Computed values

| Crystal | System | Method | Remark | Segregation energy from the ninth atomic layer to the third atomic layer (negative if favourable) [eV] | Segregation energy from the ninth atomic layer to the fifth atomic layer (negative if favourable) [eV] | Segregation energy from the ninth atomic layer to the seventh atomic layer (negative if favourable) [eV] |
|---|---|---|---|---|---|---|
| H-covered InP(001)-2×2 | neutral O atom on P's site, one H on each dimer, 1.39 nm² cell | RPBE//r2SCAN+rVV10 | r2SCAN+rVV10 missed its lab check | -0.51 | -0.08 | -0.08 |